When CGeO6Si (P2, no. 3) is calculated with MACE-MPA-0+D3(BJ) (machine-learned potential), the formation energy is -1.84 eV per atom. We ran HSE06@PBE on the (110) surface plane of anatase-type O2Zr (4.2 Å thick) and found that its ionization potential is 6.48 eV. When A15 AsV3 (Pm-3n, no. 223) is calculated with PET-OMAD-S (machine-learned potential), the formation energy is -0.49 eV per atom. When a neutral H interstitial in HfZrTiGeO8 (I-4) (24-atom cell, from the pure elements) is calculated with PBE (remark: doubtful: it includes the strain energy of another functional's geometry), the formation energy is 2.10 eV. When the (100) surface plane of MoNbSi6W (Fmm2, no. 42) (4.6 Å thick) is calculated with r2SCAN, the calculated band gap is 0.00 eV. We ran rev-vdW-DF2 on the (11-20) surface of WC-type NbN (P-6m2) (4.4 Å film) and found that its density of states within about 0.2 eV of the Fermi level is 0.935 states/eV per atom. When the (11-20) surface plane of AlAsGaN (P3m1, no. 156) (7.0 Å thick) is calculated with PBE, the calculated band gap is 0.87 eV. When a neutral N interstitial (N_i) in BC2N (P2221, no. 17) (biaxially strained by -0.8% in the (010) plane, cell of 64 atoms) is calculated with PBE, the net spin moment of the cell is 1 μB and the largest spin moment on one atom is 0.434 μB. We ran PBE+D3(BJ) on S4SnV (P2/m, no. 10) and found that its density of states within about 0.2 eV of the Fermi level is 0.456 states/eV per atom, its spin polarisation near the Fermi level is 61.14 % and its largest spin moment on one atom is 0.804 μB. We ran LDA on LaNbO8TaY (C2, no. 5) (remark: doubtful: it includes the strain energy of another functional's geometry) and found that its energy of mixing from La2TaNbO8 and Y2TaNbO8 in the C2 structure is 13.57 meV/atom. When the (110) surface plane of HfMoN2O2 (C2/m, no. 12) (11.2 Å thick) is calculated with r2SCAN+rVV10, the electron affinity is 4.48 eV. We ran PBE on shandite-type Rh3S2Sn2 and found that its density of states within about 0.4 eV of the Fermi level is 0.472 states/eV per atom.